First-principles data

crystal & symmetry & method & electronic DOS in a window of about ±0.2 eV centered on the Fermi energy [states/eV per atom] \\
\hline
VSiC₂ & P6₃mc, #186 & r2SCAN meta-GGA & 0.483 \\